r2SCAN gives Sc₃AgAs₂Se₂ (space group P4̄m2) (fixed AgAl₃As₂Se₂ cell) a mean nearest-neighbour (NN) spacing of 2.484 Å and a Sc-site bond length averaged over the 4 nearest neighbours of 2.493 Å.
r2SCAN gives In3AlP2Sb2 (space group Cmm2) (on the lattice of In3AlP2As2) a mean nearest-neighbour (NN) spacing of 2.455 Å and a Sb-site bond length averaged over the 4 nearest neighbours of 2.650 Å.
r2SCAN gives RuOsCaO₆ (space group P312) (fixed SrOsRuO₆ cell) (remark: doubtful) a mean nearest-neighbour (NN) spacing of 2.016 Å and a Ca-site bond length averaged over the 6 nearest neighbours of 2.489 Å.
r2SCAN gives TaNi5 (space group Cmmm) (-2.25% biaxial strain in the (001) plane, other dimensions held) a mean nearest-neighbour (NN) spacing of 2.443 Å, a shortest Ta nearest-neighbour distance of 2.475 Å and a distance from tantalum to the furthest atom in its first coordination sphere of 2.533 Å.